First-principles data

We ran r2SCAN+rVV10 on Cs₄SnGeS₆ (space group Cm) and found that its energy above hull is 2 meV/atom, its cohesive energy is 3.58 eV/atom, its density is 3.67 g/cm³ and its formation energy with spin-orbit coupling is -1.159 eV/atom.
We ran DFT-r2SCAN on AuZn2Ga8 (space group C2/m) and found that its states at the Fermi level is 0.28 per eV per atom.
When La2ZnAl (space group Pmm2) is calculated with DFT-r2SCAN, the permittivity at 633 nm (ε1) is -6.0 and the permittivity at 633 nm (ε2) is 25.
When Ga2Al2As2O9 (space group Pbam) is calculated with DFT-r2SCAN, the elastic constant (C11) is 160 GPa, the elastic constant (C12) is 87.0 GPa, the elastic constant (C13) is 65.4 GPa, the elastic constant (C22) is 172 GPa, the elastic constant (C23) is 73.2 GPa and the elastic constant (C33) is 276 GPa.